DFT results

Calculations on the Cu_Al–S_Al pair (with S off-center) in aluminum (Al) (Fm-3m, no. 225) (108-site supercell, 3.86 Å apart, on lattice sites 3.99 Å apart, sharing 2 host neighbours, S beside 3 Al) with PBEsol on rescaled r2SCAN geometries (remark: the same calculation in r2SCAN missed its lab check on indium's pairs in Cu and Ag; may include binding to the vacancy beside S; may not be converged with the k-mesh) yield a binding energy (positive for attraction) of 0.002 eV. Calculations on the Co-N pair (Co on Cu's site and interstitial N) in Cu (Fm-3m) (108-site supercell, 3.12 Å apart, sharing 3 host neighbours, N beside 6 Cu) with RPBE on rescaled r2SCAN geometries (remark: not checked against measurements) yield a binding energy (positive for attraction) of -0.066 eV. Calculations on the O-S pair (interstitial O and S on Ru's site) in Ru (P63/mmc) (96-site supercell, 2.07 Å apart, sharing no host neighbours, O beside 3 Ru) with RPBE on rescaled r2SCAN geometries (remark: not checked against measurements; the interaction reaches far, so further shells and periodic images may matter) yield a binding energy (positive for attraction) of 1.266 eV. With RPBE on rescaled r2SCAN geometries, we obtain for the Si_Mo–F_Mo pair (with F off-center) in molybdenum (Mo) (Im-3m, no. 229) (108-site supercell, 3.28 Å apart, on lattice sites 3.15 Å apart, sharing 2 host neighbours, F beside 5 Mo) (remark: the same calculation in r2SCAN missed its lab check on indium's pairs in Cu and Ag; may include binding to the vacancy beside F) a binding energy (positive for attraction) of 0.135 eV. Calculations on the Ru-O pair (Ru on Ni's site and O off-centre on a vacant Ni site) in NiAl (Pm-3m) (CsCl type structure, 108-site supercell, 4.91 Å apart, on lattice sites 4.05 Å apart, sharing no host neighbours, O beside 4 Al and 1 Ni) with PBEsol on rescaled r2SCAN geometries (remark: not checked against measurements; may include binding to the vacancy beside O) yield a binding energy (positive for attraction) of 0.049 eV. Calculations on the N-N pair (interstitial N) in RuAl (Pm-3m) (CsCl type structure, 108-site supercell, 4.24 Å apart, sharing 1 host neighbour, each N beside 2 Al and 4 Ru) with RPBE on rescaled r2SCAN geometries (remark: not checked against measurements) yield a binding energy (positive for attraction) of -0.047 eV. With PBEsol on rescaled r2SCAN geometries, we obtain for the Mn_Cu-O_i pair in copper dialuminide (CuAl2) (I4/mcm, no. 140) (θ phase structure, 96-site supercell, 5.69 Å apart, sharing no host neighbours, O beside 4 Al) (remark: not checked against measurements; the functionals find different magnetic states) a binding energy (positive for attraction) of -0.014 eV.